Calculated properties

NiPtO3 in Pna21, orthorhombic / r2SCAN+U / energy of formation -0.90 eV/atom
Tl9BiTe6 in I4/m, tetragonal / r2SCAN+rVV10 / energy of formation -0.36 eV/atom
V4PtB4 in Immm, orthorhombic / DFT-r2SCAN / energy of formation -0.79 eV/atom
ZnNi9Si2AsO16 in R-3m / r2SCAN+U / energy of formation -1.62 eV/atom
FeSbO4 in I41md, tetragonal / r2SCAN+U / energy of formation -1.69 eV/atom
Mg2Hg2Te3I2 in I-4m2, tetragonal / r2SCAN+rVV10 / energy of formation -0.67 eV/atom
Mn2NiGa2B2 in P2/m, monoclinic / DFT-r2SCAN / energy of formation -0.26 eV/atom
IrSb in P63/mmc, hexagonal / DFT-r2SCAN / energy of formation -0.23 eV/atom
AgBe2BTe4 in I-42m, tetragonal / DFT-r2SCAN / energy of formation -0.14 eV/atom
Ge5Te6Cl8 in P-3, trigonal / r2SCAN+rVV10 / energy of formation -0.54 eV/atom
InGeSe in R-3m, rhombohedral / r2SCAN+rVV10 / energy of formation -0.43 eV/atom
Ca2LaBiGe2O9 in P21/c, monoclinic / DFT-r2SCAN / energy of formation -2.53 eV/atom
MgSn2Sb3 in P-3m1, trigonal / DFT-r2SCAN / energy of formation -0.05 eV/atom
ordered Zr0.875Ti0.125NbO3N in P1, triclinic / DFT-HSE06 / energy of formation -2.65 eV/atom
MgAl2SiAs4 in I-4 / r2SCAN+rVV10 / energy of formation -0.47 eV/atom
HfZn2Al in P4/mmm, tetragonal / DFT-PBEsol / energy of formation -0.34 eV/atom